| compound | symmetry | theory | energy of a I4/mcm polymorph relative to this structure [eV per atom] |
|---|---|---|---|
| B82-Zr2Al | P63/mmc | rev-vdW-DF2 | 0.047 |